[HSE06 hybrid DFT] YSc2N3 (Immm): calculated energy band gap = 0.96 eV
[r2SCAN+U+rVV10] AgFe2Cl6 (C2): mean atoms-in-molecules (AIM) basin volume for Ag = 18.8 Å³, mean atoms-in-molecules (AIM) basin volume for Fe = 12.6 Å³, mean atoms-in-molecules (AIM) basin volume for Cl = 30.3 Å³
[r2SCAN meta-GGA] HfZr3Ru4 (Pmmm): volume-normalised absorption cross-section of a small spherical particle in water over 400–700 nm = 10 μm²/μm³, volume-normalised absorption cross-section of a small spherical particle in water over 700–1350 nm = 4.6 μm²/μm³
[r2SCAN+rVV10] KAmSiS4 (P2_1): energy above the ground-state hull = 0.0 meV per atom, cohesive energy (E_coh) = 4.45 eV per atom, density = 4.18 g/cm^3, energy of formation including the spin-orbit interaction = -1.513 eV per atom
[r2SCAN+rVV10] Tl3La3HfS8 (R-3m): cell volume per atom = 29.2 Å3/atom
[r2SCAN meta-GGA] ZnInGa2 (P4/mmm): maximum ρλ over the transport axes = 8.42 ×10⁻¹⁶ Ω m²
[r2SCAN meta-GGA] RuPd2Pt (P4mm): Drude plasma frequency = 5.85 eV, square root of the mean-square Fermi velocity = 4.08 ×10⁵ m/s, resistivity–mean free path product (ρλ) = 6.71 ×10⁻¹⁶ Ω m², ω_p,min = 4.93 eV, largest intraband plasma frequency = 6.26 eV, ρλ product along the best axis = 5.73 ×10⁻¹⁶ Ω m²
[r2SCAN+rVV10] PdBi3 (Im-3): Drude plasma frequency = 3.61 eV, square root of the mean-square Fermi velocity = 5.43 ×10⁵ m/s, resistivity–mean free path product (ρλ) = 22.5 ×10⁻¹⁶ Ω m²
[r2SCAN meta-GGA] La2Ru3RhGe4 (P-4m2): unscreened free-carrier plasma energy ħω_p = 3.64 eV, minimum principal-axis bare plasma energy ħω_p,min = 2.97 eV, lowest plasmon energy = 14.41 eV, α_s (opaque sample) = 50 %, visible light transmission (VLT) through a 10 nm film = 27 %, hyperbolic window width = 0.00 eV
[r2SCAN meta-GGA] ThH2Se (Pmmn): E_form = -1.20 eV per atom
[HSE06 hybrid DFT] Ba2Mn(PO4)2 (P2_1/c): calculated energy band gap = 5.30 eV
[r2SCAN+U+rVV10] Ag2MnI4 (P-42m): Mn spin moment magnitude (with SOC) = 4.52 μ_B
[r2SCAN+U] Ba4Ta3VO12 (Im-3m): V spin moment magnitude (with SOC) = 2.03 μ_B, net spin moment μ_S from a spin-orbit calculation = 2.05 μB per formula unit
[r2SCAN meta-GGA] Ti3MnIr2 (P4/mmm): mean atoms-in-molecules (AIM) basin volume for Ti = 9.1 Å³, mean atoms-in-molecules (AIM) basin volume for Mn = 15.8 Å³, mean atoms-in-molecules (AIM) basin volume for Ir = 21.0 Å³
[r2SCAN meta-GGA] Rh3Ge (I4/mcm): unscreened free-carrier plasma energy ħω_p = 2.93 eV, lowest plasmon energy = 17.17 eV, plasmonic quality factor −ε_1/ε_2 at 633 nm = 0.13, α_s (opaque sample) = 35 %, visible light transmission (VLT) through a 10 nm film = 13 %, hyperbolic window width = 0.00 eV
[r2SCAN meta-GGA] Sc8MnZn2 (C2/m): modulus of elasticity in shear = 30.6 GPa, Young's modulus of elasticity = 79.0 GPa, Poisson's ratio = 0.29, density = 3.84 g/cm^3, bulk modulus under hydrostatic loading = 62.2 GPa, A_U = 1.2